First-principles data

Within HSE06, the vacancy-H pair (v_Hf–H_i) in HfO2 (hafnium(IV) oxide) in No. 29 (remark: v_Hf–H_i(-5) may not be converged; v_Hf(-4) may not be converged; v_Hf can rearrange into a lower defect) is found to have a complex binding energy for Fermi level at the conduction band minimum (> 0 is attractive) of 0.16 eV.